First-principles data

DD-PBE0 on HSE06 geometries gives Mn(i) in diamond-cubic Ge (at the measured lattice, charge +1, spin 2, about C3v symmetry, nucleus: Ge with 4 Ge at 2.44 to 2.45 Å, 6.32 Å from the atom with the most spin, mean of 6 alike) (remark: the isotropic part lacks core polarization) an isotropic ⁷³Ge hyperfine constant of 1.40 MHz and a ⁷³Ge axial hyperfine parameter b (defined by A∥ = a + 2b) of -0.05 MHz. PBEsol on HSE06 geometries gives the (Ga(Ge)–V(O)) defect complex in rutile GeO2 (charge 0, spin 1/2, about Cs symmetry, nucleus: Ge with 5 O at 1.86 to 1.93 Å, with the most spin) (remark: this charge is never the stable one; the isotropic part lacks core polarization) an isotropic ⁷³Ge hyperfine constant of -385 MHz and a ⁷³Ge axial hyperfine parameter b (defined by A∥ = a + 2b) of -9.21 MHz. DD-PBE0 on HSE06 geometries predicts that Ta on Si's site in zinc-blende SiGe (F-43m) (an ordered alloy, charge 0, spin 1/2, about D2d symmetry, nucleus: Ge with 4 Si at 2.40 Å, 8.21 Å from the atom with the most spin, mean of 8 alike) (remark: the isotropic part lacks core polarization) has an isotropic ⁷³Ge hyperfine constant of -0.74 MHz and a ⁷³Ge axial hyperfine parameter b (defined by A∥ = a + 2b) of -0.03 MHz.